| crystal | case | functional | remark | mean Bader charge before the modification (surface Ti bonded to 1 F of the added atoms) [e] | mean Bader charge after the modification (surface Ti bonded to 1 F of the added atoms) [e] | mean length of the intact back bonds to F, O before the modification (surface Ti bonded to 1 F of the added atoms) [Å] | mean length of the intact back bonds to F, O after the modification (surface Ti bonded to 1 F of the added atoms) [Å] |
|---|---|---|---|---|---|---|---|
| fluorinated anatase TiO2(101), with 5.2 terminal F and 5.2 bridging F per nm², after adsorbing 3.4 HF per nm² | 1.16 nm² cell | r²SCAN+rVV10 | a rebuilt layer, which a real surface needn't reach | 2.38 | 2.41 | 1.944 | 1.921 |